First-principles data

| Crystal | System | Functional | Remark | Result |
|---|---|---|---|---|
| WCl5 adsorbed on Si(100)-(2×1), with one Cl on each dimer atom | coverage 0.85 per nm², intact | r²SCAN+rVV10 | - | shortest nonbonded W···Cl distance between adsorbate W and surface Cl 4.04 Å; largest change in W-Cl bond length on adsorption 0.005 Å |
| gas-phase reaction AlCl3(SMe2) → AlCl3 + Me2S | - | a collision-limit estimate on ωB97M(2)//PBE0-D3(BJ) | not checked against measurements | upper limit of log10 k∞ (k∞ in s⁻¹) at 200 °C 4.6; upper limit of log10 k∞ (k∞ in s⁻¹) at 300 °C 7.0; upper limit of log10 k∞ (k∞ in s⁻¹) at 400 °C 8.6 |
| [Fe(C<sub>3</sub>H<sub>4</sub>N<sub>2</sub>)(OH)(H<sub>2</sub>O)<sub>4</sub>]2+ in water | octahedral, sextet, ligand bound by 1 ring N, protonated at ring N; ligand, in any protonation state: imidazole | B3LYP-D4/C-PCM with no outer waters | - | O–H bond length of the H with the most positive partial charge 0.972 Å; zero-point energy (ZPE) 484.2 kJ/mol; coordination number of the Fe center 6 |
| NH<sub>2</sub> adsorbed on Rh(111) with an N precoverage of 6.0 nm⁻² | 1.01 nm² of surface per periodic cell | r²SCAN+rVV10//rev-vdW-DF2 | the same calculation in rev-vdW-DF2 missed its lab check on clean surfaces; the layer has a lower arrangement that the search missed; the slab's lower magnetic state isn't used | formation energy ΔE<sub>f</sub> with respect to gaseous NH<sub>3</sub> and H<sub>2</sub> -0.40 eV; weakening of adsorption relative to the clean surface (positive if weaker) 0.18 eV |